orthorhombic LuNiGa4 (Cmcm), r2SCAN-relaxed structure, a < c < b; r2SCAN meta-GGA; ballistic conductance per area (across the (001) plane) 0.501 ×10¹⁵ S/m²; ballistic conductance per area (across the (100) plane) 0.569 ×10¹⁵ S/m²; ballistic conductance per area (across the (010) plane) 0.355 ×10¹⁵ S/m²; ballistic conductance per area (across the (110) plane) 0.557 ×10¹⁵ S/m²; ballistic conductance per area (across the (101) plane) 0.549 ×10¹⁵ S/m²; ballistic conductance per area (across the (011) plane) 0.476 ×10¹⁵ S/m²
single Ir atom on Se-deficient freestanding monolayer GaSe, one Se atom removed from the top surface, at the site where it settles coming from above; r2SCAN+rVV10; Bader charge of Ir -0.63 e; Hirshfeld moment of Ir 0.76 μB; net spin moment 1 μB; shortest Ir-Ga distance 2.38 Å